DFT results

Calculations on Sn2Cu2AuAg3 in Amm2 (-2.25% (001) biaxial strain) with PET-OMat-S (machine-learned potential) yield a volume per atom of 17.8 Å³ per atom.

Calculations on WP in P63mc with PBE yield a density of states within about 0.2 eV of the Fermi energy of 0.650 states/eV per atom, a mean Fermi velocity ⟨vF⟩ of 4.596 10⁵ m/s and a relative energy E_rel vs. the WC-type polymorph of 535.7 meV atom⁻¹.

Calculations on ordered In0.5Ga0.5N in P3m1 with PBE yield an a-axis length of 3.398 Å, a c-axis lattice parameter of 5.562 Å, a crystallographic density Dx of 6.345 g cm⁻³, an average distance from each atom to its closest neighbor of 2.017 Å, a min. N–1NN distance of 1.946 Å and a distance from nitrogen to the furthest atom in its first coordination sphere of 2.198 Å.

Calculations on MgCaOS in R3m with PBEsol yield a calculated direct band gap of 2.091 eV.

With SevenNet-l3i5 (machine-learned potential), we obtain for NbLi2AsO6 in R3 a bulk elastic modulus of 80 GPa.

Calculations on Hf5SiN8 in F-43m with PET-OMat-S (machine-learned potential) yield a bulk elastic modulus of 214 GPa.

With PBE, we obtain for Si2CSn in Pmm2 (P = 3 GPa) a volume per atom of 17.2 Å³ per atom.

With HSE06@PBE, we obtain for sinoite (disilicon dinitride oxide) (+2% (001) biaxial strain) a calculated energy band gap of 6.22 eV.

With PBEsol, we obtain for an ultrathin sheet of manganese phosphorus trisulfide (MnPS3) (remark: not the ground state) an a-axis length of 5.942 Å, an average distance from each atom to its closest neighbor of 2.139 Å and a thickness d from the bottommost to the topmost atom of 3.189 Å.

Calculations on Al2CuRh in P4/mmm (-1% (001) biaxial strain) with PBEsol yield a density of states within about 0.2 eV of the Fermi energy of 0.287 states/eV per atom, a mean Fermi velocity ⟨vF⟩ of 7.366 10⁵ m/s, a strain energy per atom of 1.380 meV atom⁻¹ and a mean in-plane stress (negative in compression) of -1.802 GPa.

With r2SCAN+rVV10, we obtain for ReMoS4 in P-3m1 (P = 0.5 GPa) a density of states within about 0.4 eV of the Fermi energy of 0.426 states/eV per atom.

With PET-OMat-S (machine-learned potential), we obtain for BiTlCs2Br6 in Fm-3m (+0.75% (001) biaxial strain) a volume per atom of 45.0 Å³ per atom.